Calculated properties

MnCo2Pb (Fm-3m) | DFT (PBEsol) | bulk elastic modulus: 173 GPa